First-principles data

- Ga-Zn-O in the amorphous phase (Ga:Zn at. ratio 1:5), O atom (neighbours Ga at 1.90 Å (which has 4 O), Ga at 2.02 Å (5 O), Zn at 2.06 Å (4 O), Zn at 2.12 Å (4 O); 3.36 Å from the defect) at an O vacancy (charge +2; the missing O was bonded to 1 Ga and 2 Zn; nearest metals Zn at 1.8 Å, Zn at 1.8 Å, Ga at 2.9 Å, Zn at 3.1 Å and Zn at 3.5 Å): HSE06 on r2SCAN geometries (remark: such values missed their lab check; a learned potential made the glass) ¹⁷O quadrupole coupling constant (C_Q) 3.30 MHz, electric-field-gradient (EFG) asymmetry η 0.50